{"compound": "ordered CdS0.5Te0.5", "space_group": "P-4m2", "method": "GGA-PBEsol", "compression modulus [GPa]": 50}